additional ruthenium atom in the amorphous TiO2 matrix, electron chemical potential at midgap by PBEsol on r²SCAN geometries (remark: not checked against measurements; a learned potential made the glass) -> most stable charge state 4 e
additional barium atom in the amorphous InGaZnO4 matrix, electron chemical potential at midgap by r²SCAN+rVV10 on r²SCAN geometries (remark: not checked against measurements; a learned potential made the glass) -> most stable charge state 2 e
one Ru interstitial in phosphorus-doped silica glass with one P per eight Si, electron chemical potential at midgap by r²SCAN+rVV10 on r²SCAN geometries (remark: not checked against measurements; the glass is a bond-switching model) -> most stable charge state 0.00 e
an extra Al atom in porous organosilicate glass (SiCOH) with two methyl groups to three Si, Fermi level at mid-gap by HSE06 on r²SCAN geometries (remark: not checked against measurements; the glass is a bond-switching model) -> most stable charge state 1 e